Mg$_4$S$_2$SeTe (I-42m, No. 121) was studied in DFT (PBEsol) (remark: doubtful), where its hole effective mass m$_h$* harmonically averaged over directions equals 1.012 m_e.

Within r2SCAN meta-GGA, Ta4Ir5Sb5 (I-4) is found to have a volume of 21 Å³ per atom.

CF$_4$ phase II (+1.5% biaxial strain in the (001) plane, other dimensions held) was studied in G0W0+BSE, where its lowest direct exciton binding energy equals 3.640 eV, its E$_X$ (lowest bright state) equals 12.00 eV and its BSE refractive index at 589 nm equals 1.289.

Within DFT (PBEsol), In$_2$AgSc (Fm-3m, No. 225) is found to have a B$_0$ of 75 GPa.

Ni$_3$CoHf$_4$Si$_4$ (Pmm2, No. 25) was studied in r2SCAN meta-GGA, where its volume equals 16 Å³ per atom.

antiperovskite SnCa$_3$O (Pm-3m, No. 221) was studied in mBEEF, where its formation energy per atom equals -1.7 eV per atom.

Within HSE06 hybrid DFT, ScMnSn (Pnma) is found to have a mean density of states in a window of roughly ±0.4 eV centred on E$_F$ of 0.490 states/eV per atom and a maximum spin magnetic moment on a single atom of 4.114 Bohr magnetons.

Pb2Sb2S3Po2 (P-3m1) was studied in HISS, where its computed E$_{gap}$ equals 0.5 eV.

Within HSE06 hybrid DFT, Si13C (Imm2) (remark: doubtful: it includes the strain energy of another functional's geometry) is found to have a formation energy per atom of 0.1 eV per atom.

Within DFT-LDA, Zn$_2$Cd$_2$S$_3$Se (P3m1, No. 156) is found to have a m$_e$* of 0.11 m_e.

Within rSCAN, MgC2 (P42/mnm) (+0.75% biaxial strain in the (110) plane) (remark: doubtful) is found to have a hole effective mass m$_h$* harmonically averaged over directions of 1.433 m_e.

ordered Cd$_{0.25}$Hg$_{0.75}$S (R3m, No. 160) (+2.4% uniaxial strain along [1-100]) was studied in r2SCAN meta-GGA, where its energy relative to the unstrained structure equals 2.034 meV per atom and its applied uniaxial stress (σ > 0 for tension) equals 1.106 GPa.

Within DFT (PBEsol), V$_4$WC$_5$ (P3m1, No. 156) is found to have a formation energy per atom of 0.0 eV per atom.

ZrNbSi$_2$Bi$_2$ (P4mm, No. 99) (+2.4% uniaxial strain along [001]) was studied in DFT (PBEsol), where its mean density of states in a window of roughly ±0.2 eV centred on E$_F$ equals 0.293 states/eV per atom, its energy relative to the unstrained structure equals 4.747 meV per atom and its applied uniaxial stress (σ > 0 for tension) equals 3.185 GPa.

Sc$_4$Ba$_3$O$_9$ (R-3, No. 148) (-3% biaxial strain in the (0001) plane) was studied in rigid-ion Morse (force field), where its energy relative to the unstrained structure equals 25.83 meV per atom and its direction-averaged in-plane stress σ$_{ip}$ (positive for tension) equals -9.908 GPa.

Within DFT (PBEsol), Mn$_2$BaF$_6$ (P-31m, No. 162) (spins 120° spiral) is found to have a maximum spin magnetic moment on a single atom of 4.550 Bohr magnetons and an energy difference ΔE with respect to the FM-initialised solution of -0.754 meV per Mn atom.